Simulation summary

oxygen on a monolayer of Pd on Rh on Ru(0001) was studied in r2SCAN (four layers), where its adsorption energy E_ads of O at 1/4 monolayer equals -0.96 eV and its ΔΦ at 1/4 ML equals 0.77 eV.